Simulation summary

transition-state theory on r2SCAN+rVV10 run on amorphous Al2O3 with 7.2 OH per nm², reaction [CH3O3S]* + MoCl5 → Cl* + [CH3O3S]MoCl4 at a full inhibitor layer of methanesulfonic acid (bound by MeSO3H + OH* → CH3SO3* + H2O; 3.6 per nm²), less one molecule per cell,, 1.11 nm² cell, gas at 10 Pa (remark: not checked against measurements; from a constrained structure, not a true saddle; one patch of a glass that a learned potential made; the slab has a lower form; with estimated vibrations) finished: lg(A/s⁻¹) for the forward reaction of the adsorbed reactant, T = 400 °C = 13.2, log10 of the surface reaction rate constant relative to the adsorbed state, k in s⁻¹, T = 400 °C = 5.4
transition-state theory on r2SCAN+rVV10 run on amorphous Si3N4 surface with 4.3 NH2 nm⁻² and 4.3 NH nm⁻², reaction N-H* + Hf(MeCp)2Me(OMe) → N-Hf(MeCp)2Me* + MeOH (Hf(MeCp)2Me(OMe) = methoxo(methyl)bis(methylcyclopentadienyl)hafnium) at a full inhibitor layer of acetylacetone (enol) (bound by Hacac + NH2* → C5H7O2* + NH3; 3.4 per nm²), 1.16 nm² cell, gas at 10 Pa (remark: not checked against measurements; from a constrained structure, not a true saddle; its edge-sharing tetrahedra may be unusually reactive; one patch of a glass that a learned potential made; the slab has a lower form; with estimated vibrations) finished: lg(A/s⁻¹) for the forward reaction of the adsorbed reactant, T = 250 °C = 9.8, log10 of the surface reaction rate constant relative to the adsorbed state, k in s⁻¹, T = 250 °C = -71.3
transition-state theory on r2SCAN+rVV10 run on bare Mo(110), reaction [C5H4N]* + Mo(PhEt)2 → [C5H4N]Mo(PhEt)* + PhEt (Mo(PhEt)2 = bis(ethylbenzene)molybdenum) at a full inhibitor layer of pyridine (bound by pyridine → C5H4N* + ½ H2; 4.6 per nm²), 1.54 nm² cell, gas at 10 Pa (remark: not checked against measurements; a structure isn't fully relaxed; from a constrained structure, not a true saddle; with estimated vibrations) finished: lg(A/s⁻¹) for the forward reaction of the adsorbed reactant, T = 250 °C = 12.5, log10 of the surface reaction rate constant relative to the adsorbed state, k in s⁻¹, T = 250 °C = -14.4
transition-state theory on r2SCAN+rVV10 run on amorphous HfO2 surface with an OH density of 6.7 nm⁻², reaction O-H* + Ru(tmm)(CO)3 → O-Ru(CO)3(tmm·H)* (Ru(tmm)(CO)3 = tricarbonyl(trimethylenemethane)ruthenium) at a full inhibitor layer of acetic acid (bound by AcOH + OH* → C2H3O2* + H2O; 6.7 per nm²), less one molecule per cell,, 1.19 nm² cell, gas at 10 Pa (remark: not checked against measurements; a surface atom is drawn up, over an unknown barrier; an unconfirmed saddle; one patch of a glass that a learned potential made; with estimated vibrations) finished: lg(A/s⁻¹) for the forward reaction of the adsorbed reactant, T = 250 °C = 11.9, log10 of the surface reaction rate constant relative to the adsorbed state, k in s⁻¹, T = 250 °C = -1.8